DFT results

- CH3F adsorbed on Si-terminated NbSi2(10-12): detailed balance with unit sticking on rev-vdW-DF2 (remark: this method missed its lab check on binding energies) log10 of the thermal desorption rate constant k_des in s⁻¹ at 200 °C 12.9, log10 of the thermal desorption rate constant k_des in s⁻¹ at 300 °C 13.2, log10 of the thermal desorption rate constant k_des in s⁻¹ at 400 °C 13.3
- monoclinic hafnia [P2_1/c, no. 14], B_i, charge +3, C1 symmetry, atom: the defect's B, with 4 O and 3 Hf as neighbours: r²SCAN (remark: the structure may be metastable in r2SCAN) largest principal self-force constant with all other atoms frozen 41.1 eV/Å², second-largest eigenvalue of the single-atom Hessian (all other atoms frozen) 34.5 eV/Å², minimum principal value of the onsite force-constant tensor Φii (all other atoms clamped) 16.0 eV/Å²
- gaseous Sn(nBu)Cl2, name: butyldichlorotin: ωB97X-D3(BJ) zero-point energy 3.413 eV
- hydroxyl-terminated β-Ga2O3(010), 5.8 terminal OH and 5.8 bridging OH per nm², reaction O-H* + Zr(NMe2)4 → O-Zr(NMe2)3* + HNMe2 (first ligand exchange), 1.37 nm² surface cell: rev-vdW-DF2//r2SCAN+rVV10 (remark: not checked against measurements; other bonds change too) net reaction energy including product desorption, from separated reactants to separated products -1.47 eV, pre-desorption reaction energy, from separated reactants to adsorbed products -2.30 eV, energy cost of desorbing the gaseous product from the surface 0.84 eV
- TeO2 + Br⁺ + 2e⁻ channel in the electron ionization of gas-phase TeO2Br: PBE0-D3(BJ)//ωB97X-D3(BJ) (remark: not checked against measurements) thermochemical threshold at 0 K 12.75 eV
- hexafluorobutadiene adsorbed on bare W(110), intact molecule, surface coverage 0.88 nm^-2: rev-vdW-DF2 (remark: at best metastable, as a reacted form is lower in r2SCAN+rVV10) shortest bond length between an C atom of the adsorbate and an W atom of the surface 2.19 Å
- amorphous InGaZnO_x (In/Ga/Zn molar ratio 3/1/1), O atom (bonded to 2 In and 1 Ga; 2.77 Å from the defect) at interstitial H (charge -1; as H on metal; nearest metals Zn at 1.7 Å, In at 1.9 Å, In at 3.0 Å, In at 3.3 Å and Ga at 3.4 Å): LAK on r2SCAN geometries (remark: such values missed their lab check; a learned potential made the glass; usually not the lowest form at this charge) C_Q(¹⁷O) 4.25 MHz
- amorphous InGaZnO4 with a surface OH density of 6.9 nm⁻², surface Ga atom (bonded to 4 O, and to Cl of the adsorbate; 2.0 Å below the adsorbate-free surface's top heavy atom) beside reacted SiCl4 (split into Cl3Si (on O) and Cl (on Ga)), adsorption density 0.86 nm⁻²: r2SCAN on r2SCAN+rVV10 geometries (remark: one small patch, and a learned potential made the glass; the surface is metastable, as it has a lower form; other products may be lower) ground-state Bader charge of Ga 1.88 e, Ga Bader charge (core-hole state, incl. hole charge) 2.25 e
- Nb6Zn7 [R-3m], r2SCAN structure: HSE06 + Boltzmann transport with a constant mean free path (remark: the same calculation in r2SCAN missed its lab check) apparent Hall density at T = 295 K based on the magnitude of the average RH 1.12 ×10²² cm⁻³, Hall mobility at 295 K divided by the mean free path in nm 1.64 cm² V⁻¹ s⁻¹
- [Sn(OH)4(H2O)2](aq) + C5H8O2 ⇌ [Sn(C5H7O2)(OH)3(H2O)](aq) + 2 H2O, ligand, in any protonation state: acetylacetonate: DLPNO-CCSD(T)/CBS//B3LYP-D4 plus ωB97M-V/SMD solvation with no outer waters (remark: not checked against measurements, and ωB97M-V/SMD's mean absolute error on binding constants is 8.1 log units) log Keq at 25 °C 4.6
- CH3NCH2 adsorbed on Ni-terminated δ-Ni2Si(100) (axes b < a < c): r2SCAN+rVV10//rev-vdW-DF2 (remark: the same calculation in rev-vdW-DF2 missed its lab check) adsorption energy E_ads (negative = bound) -1.66 eV, formation energy (gas-phase references: CH4, NH3, H2) 1.83 eV
- the aqueous reaction H2O + Ge(OH)3(SiH3) → Ge(OH)4 + SiH4, undissociated molecules at 1 mol/L in pure water, no explicit solvent: DLPNO-CCSD(T)/CBS//B3LYP-D4 plus ωB97M-V/SMD solvation (remark: checked against only a few measurements) Gibbs free energy of reaction at 25 °C -27.9 kJ mol⁻¹
- alpha-aluminum oxide, O_i, charge -1, spin 1/2, about C2 symmetry, nucleus: Al with 6 O at 1.82 to 2.02 Å, 3.95 Å from the atom with the most spin, mean of 2 alike: DD-PBE0 on HSE06 geometries (remark: this charge is never the stable one) e²qQ/h of ²⁷Al -8.87 MHz, atomic spin population (Voronoi partitioning) 0.003 electrons
- Ta6/Cu(111), lowest-energy flat-lying configuration: r2SCAN+rVV10 minimum Ta-Ta interatomic distance in the cluster 2.48 Å, closest contact with a surface Cu atom 2.46 Å, net atomic charge summed over the cluster, Bader method 2.06 e, cluster-projected net spin moment, Hirshfeld scheme 0.8 μB, adhesion energy of the cluster to the support, without cluster relaxation energy (positive = attractive) 15.54 eV
- solid Ta(C8H5F3NO)(OiPr)4 (C8H5F3NO has SMILES [O-]C(=Cc1ccccn1)C(F)(F)F), hypothetical molecular crystal, P21/c, primitive cell containing 4 f.u., structure prototype: the Nb analog: PBE0-D4//rev-vdW-DF2 (remark: the same calculation in rev-vdW-DF2 missed its lab check on differences between like compounds) sublimation energy excluding zero-point and thermal contributions 120.5 kJ mol⁻¹, sublimation enthalpy at 298 K, estimated as the static lattice energy magnitude minus 2RT 115.6 kJ mol⁻¹, dispersion component (D4) of the static energy of sublimation 124.1 kJ mol⁻¹
- surface step CH3CH2C(O)CHCHCHCH* + O* → CH3CH2C(O)CHCHCCH* + OH* on the (110) face of molybdenum: rev-vdW-DF2 (remark: not checked against measurements) ΔE of reaction with adsorbates at infinite separation 0.45 eV